compound  case  theory  remark  result
dissociative electron attachment to gas-phase W(CO)4(py) yielding W(CO)4⁻ and pyridine  py: pyridine  B2GP-PLYP-D3(BJ)//ωB97X-D3(BJ)  not checked against measurements  thermochemical threshold energy at 0 K -0.03 eV
amorphous phase of In-Ga-Zn-O with 3:1:1 cation stoichiometry  In atom (neighbours O at 2.09, 2.09, 2.12, 2.25, 2.37 and 2.63 Å; nearest metal Zn at 3.10 Å; 4.82 Å from the defect) at an O vacancy with one H 2.2 Å away (charge 0; as H on metal; the missing O was bonded to 2 In and 1 Ga; the metals nearest to the vacant site are In at 1.7 Å, Ga at 1.9 Å, In at 2.9 Å, Zn at 3.2 Å and In at 3.4 Å)  r2SCAN  not checked against measurements; a learned potential made the glass; it may ionize in a larger cell; this method's Ga and In couplings were 30 to 70% too small in two measured radicals; the isotropic part lacks core polarization; this form is never the stable one in HSE06  isotropic ¹¹⁵In hyperfine coupling 187 MHz; principal ¹¹⁵In hyperfine value (smallest in size) 184 MHz; principal ¹¹⁵In hyperfine value (middle in size) 185 MHz; principal ¹¹⁵In hyperfine value (largest in size) 191 MHz
corundum (Al2O3)  substitutional Zn on the Al site next to a Cu interstitial defect (Zn_Al–Cu_i), charge +1, spin 1/2, about C1 symmetry, nucleus: Cu with 6 O at 1.95 to 2.09 Å, 1 Zn at 2.18 Å and 1 Al at 2.28 Å, part of the defect and with the most spin  DD-PBE0 on HSE06 geometries  transition-metal guests' couplings missed their lab check; the orbital term is left out, and may be large  axial ⁶³Cu hyperfine coupling b (A∥ = a + 2b) -291 MHz
gas-phase dissociative ionization e⁻ + CrO2(OEt)2 → CrO(OEt)2⁺ + O + 2 e⁻  -  B2GP-PLYP-D3(BJ)//ωB97X-D3(BJ)  not checked against measurements; the double hybrid and the other functionals disagree; spin-contaminated  thermochemical threshold energy at 0 K 14.60 eV
amorphous phase of In-Ga-Zn-O with 1:3:6 cation stoichiometry  Zn atom (with a share of the trapped electrons; neighbours O at 1.94, 1.96 and 2.09 Å; nearest metal Ga at 2.43 Å; 4.21 Å from the defect) at interstitial H (charge -1; as a hydroxyl; nearest metals Ga at 2.5 Å, Zn at 2.5 Å, In at 3.0 Å, In at 3.0 Å and Ga at 3.0 Å)  LAK on r2SCAN geometries  such values missed their lab check; a learned potential made the glass; it may ionize in a larger cell; metals trap two of the electrons, and in HSE06 such forms are almost never as stable as charge +1  quadrupole coupling C_Q of ⁶⁷Zn -16.2 MHz; field-gradient asymmetry η 0.71
Si vacancy with added H near the interface of nitrided SiO2 on 4H-SiC(11-20)  interface 1, depth 2.2 Å on the 4H-SiC side  HSE06  one site in one model; this method missed its lab check  transition level above valence band of 4H-SiC (-1/-2) 2.29 eV; transition level above valence band of 4H-SiC (-2/-3) 2.84 eV
amorphous phase of In-Ga-Zn-O with 1:1:4 cation stoichiometry  In atom (bonded to 5 O; to 6 O without the defect; 3.86 Å from the defect) at an O vacancy holding one H (charge -1; as H on metal; the missing O was bonded to 1 In and 2 Zn; nearest metals Zn at 1.6 Å, Zn at 1.8 Å, In at 1.8 Å, Zn at 2.8 Å and In at 2.9 Å)  r2SCAN  such values missed their lab check, which had only other elements; a learned potential made the glass; metals trap two of the electrons, and in HSE06 such forms are almost never as stable as charge +1  quadrupole coupling C_Q of ¹¹⁵In 168 MHz; field-gradient asymmetry η 0.58
hexagonal GaN  substitutional Li on the Ga site next to substitutional Mg on the Ga site (Li_Ga–Mg_Ga), spin-polarized, total moment 1 μB at charge state -2 and 0 μB at charge state -3  HSE06  the pair isn't bound at some charges; from an extrapolated curve; such barriers missed their lab check, and real ones can be far lower  classical capture barrier from the configuration-coordinate curves (hole capture at charge -3) 0.97 eV
initially clean, siloxane-capped alpha-quartz SiO2(0001) after adsorption of 2.8 × 10¹⁴ HBr molecules/cm²  reaction HBr(g) → HBr(surface, split or whole), 1.44 nm² slab cell  r2SCAN+rVV10  not checked against measurements; a rebuilt layer, which a real surface needn't reach  mean reaction energy (from zero up to this coverage) -0.69 eV; mean reaction energy (from 1.4 per nm² up to this coverage) -0.62 eV
subsurface fluorine occupying an interstitial position in Si-terminated NiSi2(111)  5.9 F/nm² adlayer (3 per cell), weakest-bound atom placed in its most stable position 2.58 to 5.16 Å beneath the surface, all others adsorbed  BEEF-vdW on rescaled rev-vdW-DF2 geometries  the same calculation in rev-vdW-DF2 missed its lab check on pure metals  energy relative to F on the surface 3.45 eV
A-type La2O3  substitutional C on the O site (C_O), overall spin moment 1 μB when the defect charge is +3, 2 μB when it is +2, metastable arrangement when it is +2  r2SCAN  one charge is never the lowest (negative U); this method missed its lab check  transition level above valence band (+3/+2) 3.31 eV; transition level below conduction band (+3/+2) 0.92 eV
diffusion of Ga along the (10-12)[1-210] symmetric tilt GB in hcp Ru  -  r2SCAN  this method missed its lab check  activation energy including any defect formation (along [1-210]) 3.51 eV; activation energy including any defect formation (along [10-1-1]) 3.93 eV